{"compound": "amorphous Al2O3 with 7.2 OH per nm²", "system": "reaction O-H* + MoCp2H2 → O-MoH2(C5H5)* + CpH (MoCp2H2 = bis(cyclopentadienyl)dihydridomolybdenum) at a full inhibitor layer of aniline (bound by aniline + OH* → C6H6N* + H2O; 4.5 per nm²), 1.11 nm² cell, gas at 10 Pa", "method": "transition-state theory on optB88-vdW//r2SCAN+rVV10", "remark": "not checked against measurements; from a constrained structure, not a true saddle; one patch of a glass that a learned potential made; the slab has a lower form; with estimated vibrations", "log10 of the rate constant from the adsorbed state in s⁻¹ at 250 °C": -62.6}
{"compound": "m-HfO2(-111) with surface hydroxyls present as bridging OH (2.3 nm⁻²) and terminal OH (2.3 nm⁻²)", "system": "reaction Hf(NMe2)4 → Hf(NMe2)3* + NMe2* (with further changes of bonds; Hf(NMe2)4 = tetrakis(dimethylamido)hafnium), lateral cell area 1.31 nm², under 10 Pa of gas", "method": "transition-state theory on ωB97M-V//r2SCAN+rVV10", "remark": "r2SCAN+rVV10 missed its lab check on sticking probabilities; with estimated vibrations", "log10 of the rate constant from the adsorbed state in s⁻¹ at 250 °C": 5.1}
{"compound": "TiN(111) with θ(O) = 1 at the next N sites and θ(H) = 1/3 on top of the O", "system": "reaction O-H* + RuO4 → O* and (RuO4·H)*, lateral cell area 0.93 nm², under 10 Pa of gas", "method": "transition-state theory on optB88-vdW//r2SCAN+rVV10", "remark": "r2SCAN+rVV10 missed its lab check on sticking probabilities; includes a rearrangement of the surface", "log10 of the rate constant from the adsorbed state in s⁻¹ at 250 °C": 12.6}
{"compound": "clean Ru(0001)", "system": "reaction RuO4 → RuO4* (between the inhibitors) at a full inhibitor layer of butanal (bound by butanal → C4H7O* + ½ H2; 3.8 per nm²), lateral cell area 1.57 nm², under 10 Pa of gas", "method": "transition-state theory on optB88-vdW//r2SCAN+rVV10", "remark": "not checked against measurements; from a constrained structure, not a true saddle; the adsorbed precursor is ionized, so this holds only at about one per cell; the inhibitors move aside, over an unknown barrier; the top may be a constrained point on the way into the layer; with estimated vibrations", "log10 of the rate constant from the adsorbed state in s⁻¹ at 250 °C": 5.7}
{"compound": "clean Mo(110)", "system": "reaction GaMe3 → C3H8Ga* + H* (by C-H scission; GaMe3 = trimethylgallium) at a full inhibitor layer of (dimethylamino)trimethylsilane (bound by SiMe3(NMe2) → SiC5H14N* + ½ H2; 2.0 per nm²), lateral cell area 1.54 nm², under 10 Pa of gas", "method": "transition-state theory on rev-vdW-DF2//r2SCAN+rVV10", "remark": "not checked against measurements; from a constrained structure, not a true saddle; other bonds change too; the inhibitors move aside, over an unknown barrier; the top may be a constrained point on the way into the layer; with estimated vibrations", "log10 of the rate constant from the adsorbed state in s⁻¹ at 250 °C": 4.6}
{"compound": "clean W(110)", "system": "reaction SiMe2(C2H4CF3)(NMe2) → SiC6H13NF3* + CH3* (SiMe2(C2H4CF3)(NMe2) = (dimethylamino)dimethyl(3,3,3-trifluoropropyl)silane), lateral cell area 1.13 nm², under 10 Pa of gas", "method": "transition-state theory on rev-vdW-DF2//r2SCAN+rVV10", "remark": "this method missed its lab check on sticking probabilities; with estimated vibrations", "log10 of the rate constant from the adsorbed state in s⁻¹ at 250 °C": 4.9}
{"compound": "a-SiO2 (4.1 OH/nm²)", "system": "reaction [C11H19O2]* + HfCp(NMe2)3 → NMe2* + [C11H19O2]Hf(C5H5)(NMe2)2 (HfCp(NMe2)3 = (cyclopentadienyl)tris(dimethylamido)hafnium) at a full inhibitor layer of 2,2,6,6-tetramethyl-3,5-heptanedione (enol) (bound by Hthd + OH* → C11H19O2* + H2O; 1.4 per nm²), lateral cell area 1.45 nm², under 10 Pa of gas", "method": "transition-state theory on HSE06-D3(BJ)//r2SCAN+rVV10", "remark": "not checked against measurements; from a constrained structure, not a true saddle; one patch of a glass that a learned potential made; the reference layer relaxed to a lower form; the slab has a lower form; with estimated vibrations", "log10 of the rate constant from the adsorbed state in s⁻¹ at 250 °C": -34.0}
{"compound": "Si(100)-(2×1), with one H on each dimer atom", "system": "reaction GeCl4 → GeCl3* + Cl*, 1.18 nm² cell, gas at 10 Pa", "method": "transition-state theory on HSE06-D3(BJ)//r2SCAN+rVV10", "remark": "r2SCAN+rVV10 missed its lab check on sticking probabilities; with estimated vibrations", "log10 of the rate constant from the adsorbed state in s⁻¹ at 250 °C": -10.7}
{"compound": "a-Ta2O5 (4.7 OH/nm²)", "system": "reaction C4H12NSi* + H2O → C4H13NOSi + H* at a full inhibitor layer of bis(dimethylamino)dimethylsilane (bound by SiMe2(NMe2)2 + H* → SiC4H12N* + C2H7N; 3.1 per nm²), lateral cell area 1.27 nm², under 10 Pa of gas", "method": "transition-state theory on ωB97M-V//r2SCAN+rVV10", "remark": "r2SCAN+rVV10 missed its lab check on layers' densities and losses; a higher saddle may lie on the way; one patch of a glass that a learned potential made; the slab has a lower form; with estimated vibrations", "log10 of the rate constant from the adsorbed state in s⁻¹ at 250 °C": -5.1}
{"compound": "clean Co(0001)", "system": "reaction [C5H7O2]* + MoO2Cl2 → Cl* + [C5H7O2]MoO2Cl* at a full inhibitor layer of acetylacetone (enol) (bound by Hacac → C5H7O2* + ½ H2; 2.7 per nm²), lateral cell area 1.47 nm², under 10 Pa of gas", "method": "transition-state theory on rev-vdW-DF2//r2SCAN+rVV10", "remark": "not checked against measurements; a structure isn't fully relaxed; from a constrained structure, not a true saddle; the adsorbed precursor is ionized, so this holds only at about one per cell; with estimated vibrations", "log10 of the rate constant from the adsorbed state in s⁻¹ at 400 °C": 8.5}
{"compound": "Cu2O(100) with 5.6 bridging OH per nm² (a model of copper's native oxide)", "system": "reaction Hf(NMe2)4 → Hf(NMe2)3* + NMe2* (Hf(NMe2)4 = tetrakis(dimethylamido)hafnium) at a full inhibitor layer of ethanol (bound by EtOH + OH* → C2H5O* + H2O; 5.6 per nm²), 1.43 nm² cell, gas at 10 Pa", "method": "transition-state theory on HSE06-D3(BJ)//r2SCAN+rVV10", "remark": "not checked against measurements; a surface atom is drawn up, over an unknown barrier; from a constrained structure, not a true saddle; with estimated vibrations", "log10 of the rate constant from the adsorbed state in s⁻¹ at 250 °C": -35.9}
{"compound": "amorphous Si3N4 surface with 4.3 NH2 nm⁻² and 4.3 NH nm⁻²", "system": "reaction [C6H4N3]* + Hf(NMe2)4 → NMe2* + [C6H4N3]Hf(NMe2)3 (Hf(NMe2)4 = tetrakis(dimethylamido)hafnium) at a full inhibitor layer of benzotriazole (bound by benzotriazole + NH2* → C6H4N3* + NH3; 3.4 per nm²), less one molecule per cell,, lateral cell area 1.16 nm², under 10 Pa of gas", "method": "transition-state theory on ωB97M-V//r2SCAN+rVV10", "remark": "not checked against measurements; from a constrained structure, not a true saddle; its edge-sharing tetrahedra may be unusually reactive; one patch of a glass that a learned potential made; the slab has a lower form; the top may be a constrained point on the way into the layer; with estimated vibrations", "log10 of the rate constant from the adsorbed state in s⁻¹ at 250 °C": -8.2}
{"compound": "clean Cu(111)", "system": "reaction [C5H4N]* + HfCp(NMe2)3 → NMe2* + [C5H4N]Hf(C5H5)(NMe2)2* (HfCp(NMe2)3 = (cyclopentadienyl)tris(dimethylamido)hafnium) at a full inhibitor layer of pyridine (bound by pyridine → C5H4N* + ½ H2; 4.7 per nm²), lateral cell area 1.48 nm², under 10 Pa of gas", "method": "transition-state theory on optB88-vdW//r2SCAN+rVV10", "remark": "not checked against measurements; from a constrained structure, not a true saddle; with estimated vibrations", "log10 of the rate constant from the adsorbed state in s⁻¹ at 250 °C": -38.3}
{"compound": "hydroxylated m-ZrO2(-111) with 4.5 bridging OH/nm²", "system": "reaction HfCp(OMe)3 → Hf(C5H5)(OMe)2* + OMe* (with one of the surface's OH pulled off it and onto the Hf; HfCp(OMe)3 = (cyclopentadienyl)trimethoxohafnium), lateral cell area 1.33 nm², under 10 Pa of gas", "method": "transition-state theory on rev-vdW-DF2//r2SCAN+rVV10", "remark": "this method missed its lab check on sticking probabilities; includes a rearrangement of the surface; with estimated vibrations", "log10 of the rate constant from the adsorbed state in s⁻¹ at 250 °C": 4.0}
{"compound": "amorphous Si2N2O with 1.7 NH2, 3.4 OH and 3.4 NH per nm²", "system": "reaction N-H* + GeH4 → N-GeH3* + H2, 1.18 nm² cell, gas at 10 Pa", "method": "transition-state theory on optB88-vdW//r2SCAN+rVV10", "remark": "r2SCAN+rVV10 missed its lab check on sticking probabilities; its edge-sharing tetrahedra may be unusually reactive; one patch of a glass that a learned potential made; the slab has a lower form; with estimated vibrations", "log10 of the rate constant from the adsorbed state in s⁻¹ at 250 °C": -5.6}
{"compound": "hydroxylated hexagonal La2O3(0001), with 10.0 OH per nm²", "system": "reaction aniline → NHPh* + H* (by N-H scission), 1.20 nm² cell, gas at 10 Pa", "method": "transition-state theory on ωB97M-V//r2SCAN+rVV10", "remark": "r2SCAN+rVV10 missed its lab check on sticking probabilities; includes a rearrangement of the surface; the slab has a lower form; the surface has many forms, and lower ones may exist; with estimated vibrations", "log10 of the rate constant from the adsorbed state in s⁻¹ at 250 °C": 8.6}